DFT results

PBEsol gives TiCrSb$_{2}$ (P$\bar{3}$m1, no. 164) a lattice constant a of 4.044 Å, a lattice constant c of 5.715 Å, a density of 7.044 g/cm³, a mean distance to the nearest neighbour of 2.711 Å and a shortest distance between two atoms of 2.683 Å.
PBE gives nitrogen-site carbon in TiMoN$_{2}$ (P$\bar{6}$m2, no. 187) (12.5% C doping, +0.8% biaxial strain in the (0001) plane) a lattice constant a of 2.889 Å, a lattice constant c of 5.581 Å, a mean distance from the doped site to its 6 nearest neighbours of 2.173 Å and a change in volume per atom of 0.241 %.
PBEsol gives PtAg$_{3}$ (Pm$\bar{3}$m, no. 221) a lattice constant a of 4.009 Å, a density of 13.37 g/cm³, a mean distance to the nearest neighbour of 2.834 Å and a shortest distance between two atoms of 2.834 Å.
PBE+D3(BJ) gives ordered GaSe$_{0.5}$S$_{0.5}$ (R3m, no. 160) a lattice constant a of 3.682 Å and a lattice constant c of 23.43 Å.